PET-OMAD-S (machine-learned potential) predicts that Sn substituting for Sb (site 2 of 2) in Sb4Se3Te3 [P-1] (1 in 12) (remark: doubtful: it includes the strain energy of another functional's geometry) has a substitution energy E$_{sub}$ of -0.35 eV.

SevenNet-l3i5 (machine-learned potential) gives Sn on the Bi site in tetragonal Rb$_2$Sc$_2$Bi$_2$S (rubidium scandium bismuth sulfide) [I4/mmm] (1/10 substitution) a substitution energy E$_{sub}$ of 0.61 eV.

MS2 predicts that Si on the Al site in orthorhombic Ga$_2$AlAsSb$_2$ [Imm2] (1/5 substitution) (remark: doubtful: it includes the strain energy of another functional's geometry) has a substitution energy E$_{sub}$ of 2.03 eV.

PBE+D3(BJ) gives Sb on the Te site in trigonal Mo$_2$SSe$_2$Te [P3m1] (doped at 1 in 4, biaxially strained by +1.6% in the (0001) plane) a substitution energy E$_{sub}$ of 1.05 eV.

PET-MAD-S 1.6 (machine-learned potential) gives Sn on the Hf site (next to 6 N) in cubic Hf$_4$CN$_3$ [Pm$\bar{3}$m] (1/16 substitution) a substitution energy E$_{sub}$ of 5.62 eV.

rVV10 predicts that Sb on the Cu site in tetragonal SnCuO$_2$ (tin copper oxide) [P4mm] (1/8 substitution) has a substitution energy E$_{sub}$ of -1.96 eV.

DFT-LDA gives Sb substituting for Te (site 6 of 6) in Mg3Cd5Se2Te6 [Cm] (1 in 18) a substitution energy E$_{sub}$ of 1.64 eV.

GGA-PBE predicts that Se on the P site (next to 3 Ga and 1 In) in trigonal InGa$_2$P$_2$As [P3m1] (1/8 substitution) (remark: doubtful: it includes the strain energy of another functional's geometry) has a substitution energy E$_{sub}$ of 0.16 eV.

PET-OMAD-S (machine-learned potential) predicts that Y substituting for Sr in SrPd2As2 [I4/mmm] (1 in 5) has a substitution energy E$_{sub}$ of -0.13 eV.

r²SCAN predicts that C on the N site in rhombohedral In$_2$NP [R3m] (1/7 substitution) has a substitution energy E$_{sub}$ of 1.83 eV.

GGA-PBE predicts that O on the N site in θ-TaN [P$\bar{6}$m2] (1/18 substitution) (remark: doubtful: it includes the strain energy of another functional's geometry) has a substitution energy E$_{sub}$ of -0.41 eV.

SCAN predicts that Sb on the Ge site in orthorhombic GeSiO$_4$ [Cmmm] (1/4 substitution) (remark: doubtful: it includes the strain energy of another functional's geometry) has a substitution energy E$_{sub}$ of 4.04 eV.